First-principles data

PET-OMat-S (machine-learned potential) predicts that FePt2Ni (P4/mmm) (-0.5% biaxial strain in the (001) plane) (remark: without LO-TO splitting) has a top optical phonon of 223 cm⁻¹. PET-OMat-S (machine-learned potential) gives AgAl2NiRu (I4mm, tetragonal) an elastic constant C44 of 77.43 GPa, a Poisson's ratio (Hill average) of 0.293, a longitudinal speed of sound in a polycrystal of 5.503 km/s, a transverse speed of sound in a polycrystal of 2.978 km/s and an elastic Debye temperature of 411.2 K. HSE06 gives CuSnTiZn (Pmmm, orthorhombic) a theoretical band gap of 0.00 eV. PET-OMAD-S (machine-learned potential) gives TiPdPt (P63/mmc) a shear modulus (Hill average) of 60.72 GPa, a Young's modulus (Hill average) of 165.5 GPa, an elastic constant C11 of 313.5 GPa, an elastic constant C12 of 186.3 GPa, an elastic constant C13 of 116.0 GPa and an elastic constant C33 of 353.4 GPa. r2SCAN predicts that V2SiSb3 (P-4m2) has a volume of 18.5 Å³ per atom. WC predicts that chalcopyrite copper indium sulfide (biaxially strained by -1% in the (100) plane) has an energy relative to the unstrained cell of 1.057 meV/atom and a mean in-plane stress, positive in tension of -0.746 GPa. PBEsol predicts that Mg2NbPd3 (P4/mmm, tetragonal) has a resistivity at 300 K of 14.3 μΩ cm. HSE06 predicts that Nb4SSe3 (P-6m2, hexagonal) (remark: without LO-TO splitting) has a top optical phonon of 381 cm⁻¹.